DFT (r2SCAN) gives intermetallic Mg$_5$Au$_3$ (I4/mcm, tetragonal) an absorption of a small sphere in water (400 to 700 nm) of 11 μm²/μm³ and an absorption of a small sphere in water (700 to 1350 nm) of 2.5 μm²/μm³.
DFT (r2SCAN) predicts that intermetallic Y$_5$Pd$_4$Ga (P4/mmm, tetragonal) has an absorption of a small sphere in water (400 to 700 nm) of 27 μm²/μm³ and an absorption of a small sphere in water (700 to 1350 nm) of 7.2 μm²/μm³.
DFT (r2SCAN) predicts that NbCuSi2 (P4/nmm) has an absorption of a small sphere in water (400 to 700 nm) of 8.6 μm²/μm³ and an absorption of a small sphere in water (700 to 1350 nm) of 3.1 μm²/μm³.
DFT (r2SCAN) predicts that intermetallic Y$_3$Rh$_4$Sn$_4$ (Immm, orthorhombic) has an absorption of a small sphere in water (400 to 700 nm) of 20 μm²/μm³ and an absorption of a small sphere in water (700 to 1350 nm) of 6.4 μm²/μm³.